DFT results

Q: What does HSE give for Na2O in Fd-3m, No. 227?
A: The calculated band gap is 2.29 eV.

Q: What does r2SCAN+SOC give for SrAuAs in P-6m2, No. 187 (biaxially strained by +1.2% in the (0001) plane)?
A: The electronic density of states near the Fermi level (within about 0.2 eV) is 0.166 states/eV per atom and the average Fermi velocity is 3.630 10⁵ m/s.

Q: What does SCAN+rVV10 give for Mn3NiAl4 in C2/m (remark: doubtful: it includes the strain energy of another functional's geometry)?
A: The E_form is -0.43 eV atom⁻¹.

Task: estimate the HSE result for 6H-BaRuO3.
Answer: calculated band gap 0.00 eV

Task: estimate the rev-vdW-DF2 result for Ge5S6 in R-3m, No. 166.
Answer: theoretical density 4.239 g/cc, mean nearest-neighbour distance 2.529 angstrom, lattice constant a 3.689 angstrom, unit cell dimension c 55.39 angstrom and first-shell ⟨d⟩ at the S site 2.656 angstrom

Task: estimate the AM05 result for cubic CsPbCl3 (biaxially strained by +1% in the (001) plane).
Answer: strain energy per atom 0.979 meV atom⁻¹ and half-trace of the in-plane stress tensor (compression negative) 0.535 GPa

Task: estimate the TPSS result for AgAuS in Ima2, No. 46 (remark: doubtful: the gap is so narrow that the bands may be crossed or inverted).
Answer: calculated Eg (direct) 0.941 eV

Task: estimate the rSCAN result for MgZnO2 in P3m1, No. 156 (uniaxially strained by +1.5% along [11-20]) (remark: doubtful).
Answer: mh* (harmonic average over directions) 0.872 m_0

Task: estimate the HSE result for BaAg2SiSe4 in I-42m, No. 121.
Answer: calculated Eg (direct) 2.004 eV

Q: What does GLLB-SC give for an ultrathin sheet of PbFI?
A: The electron effective mass is 0.34 m_0.

Q: What does SevenNet-0 (machine-learned potential) give for NbRh2Fe in P4/mmm, No. 123 (remark: without LO-TO splitting)?
A: The highest phonon wavenumber at q = 0 (without LO–TO splitting) is 242 cm-1.

Task: estimate the r²SCAN result for Na5BiO5 in C2/m, No. 12.
Answer: theoretical density 4.446 g/cc, mean nearest-neighbour distance 2.206 angstrom, lattice constant a 10.82 angstrom, lattice parameter b 4.527 angstrom, unit cell dimension c 6.498 angstrom and lattice parameter β (conventional cell) 108.6 degrees

Q: What does HLE16 give for Ca2Al2Te5 in P-3m1, No. 164 (remark: doubtful)?
A: The mean high-frequency relative permittivity is 5.589 and the isotropically averaged refractive index n(λ → ∞) is 2.364.

Q: What does M06-HF give for CSe2 in Cmce, No. 64?
A: The strong-absorption onset (α = 10 μm⁻¹) is 8.078 eV, the reflectance at 589 nm is 8.622 %, the refractive index at 589 nm is 1.831, the extinction coefficient κ (λ = 589 nm) is 0.000, the refractive index at 193 nm is 2.191 and the extinction coefficient κ (λ = 193 nm) is 0.000.

Q: What does rSCAN give for Zr2W3TiC6 in P4mm, No. 99?
A: The calculated band gap is 0.00 eV.

Q: What does DFT-LDA give for HfZrCo2Au2Zn2 in P-4m2, No. 115?
A: The electronic density of states near the Fermi level (within about 0.2 eV) is 0.761 states/eV per atom, the spin polarisation of the electronic states near the Fermi level is -11.00 % and the maximum local spin moment is 0.432 μ_B.